Computed values

NaZn2InSe4 (R-3m) was studied in G0W0 with the Wannier-Mott model (from r²SCAN), where its lowest direct exciton energy (G0W0+BSE) equals 2.38 eV.

Within G0W0 with the Bethe-Salpeter equation (from r²SCAN), Na3Mg2SbO6 (C2/m) is found to have a lowest direct exciton energy (G0W0+BSE) of 5.70 eV and a computed binding energy of the exciton associated with the optical gap of 0.84 eV.

Within G0W0 with the Wannier-Mott model (from r²SCAN), Al2S3 (R-3c) is found to have a lowest direct exciton energy (G0W0+BSE) of 4.04 eV.

NaMg2PCl2 (P-3m1) was studied in G0W0 with the Bethe-Salpeter equation (from r²SCAN), where its lowest direct exciton energy (G0W0+BSE) equals 4.04 eV and its computed binding energy of the exciton associated with the optical gap equals 0.30 eV.